MoCrN2 [P-3m1, trigonal]
functional: SevenNet-l3i5 (machine-learned potential)
elastic stiffness coefficient c44: 113.0 GPa
Poisson's ratio (Hill): 0.315
polycrystalline longitudinal sound velocity: 7.500 km s⁻¹
v_t (polycrystal): 3.898 km s⁻¹
θ_D from elastic constants: 613.8 K

YP [Fm-3m]
functional: LDA
average DOS within approximately ±0.2 eV of the Fermi level: 0.115 states/eV per atom

Hg2Cd2Se3Te [Pm, monoclinic]
functional: Stillinger-Weber (force field)
bulk modulus: 50 GPa

Al2MgSiO6 [P-3m1, trigonal], (0001) in-plane biaxial strain of +1.5%
functional: PBE+D3(BJ)
strain perpendicular to the (0001) plane: -1.121 %

chromium niobate [Cmmm, orthorhombic]
functional: PW91
net magnetic moment μ: 0.50 μB per atom

CoRh2O4 [Fd-3m]
functional: GGA-PBE
cell volume per atom: 11.2 Å^3/atom

Al2Mg [Cmmm, orthorhombic]
functional: PBE+D3(BJ)
remark: doubtful: the cell isn't fully relaxed
average DOS within approximately ±0.4 eV of the Fermi level: 0.377 states/eV per atom
total-energy difference E − E(ordered I4/mmm): 11.70 meV/atom

Gd2Ag2In [P4/mbm]
functional: PBE+U
E_form: -0.36 eV atom⁻¹

SnSi2Ge3 [C222, orthorhombic]
functional: PET-OMat-S (machine-learned potential)
lowest ω_opt(Γ) (< 0 if imaginary): 60.65 1/cm

calcium iodide [Pnnm, orthorhombic], under uniaxial strain of +1.6% in the [010] direction
functional: GGA-PBEsol
unit-cell parameter a: 6.946 Å
unit-cell parameter b: 7.603 Å
unit-cell parameter c: 4.531 Å
mass density: 4.078 g/cc
average nearest-neighbour interatomic distance: 3.088 Å
d_min(I–first shell): 3.088 Å
expt.: unstrained CaI2 (P-3m1): density = 3.96 g/cm³ (288 to 298 K)

WTaZrC3 [P-3m1, trigonal], under uniaxial strain of -2.4% in the [1-100] direction
functional: GGA-PBE
average DOS within approximately ±0.4 eV of the Fermi level: 0.318 states/eV per atom

PdMn [C2/m, monoclinic], under 3 GPa
functional: GGA-PBEsol
average DOS within approximately ±0.4 eV of the Fermi level: 0.756 states/eV per atom
largest local spin magnetic moment μ_spin: 3.486 μB
expt.: PdMn (P4/mmm) at ambient pressure: ordered moment = 4.4 μB (for Mn, neutron diffraction)